Task: estimate the r²SCAN result for interstitial N in Hf6Pd7Al16 (Fm-3m).
Answer: N binding energy (one added atom) 3.41 eV, change in cell volume induced by one extra nitrogen atom -2.7 Å^3 and M$_{tot}$(host cell + one N atom) − M$_{tot}$(host cell) 0.00 Bohr magnetons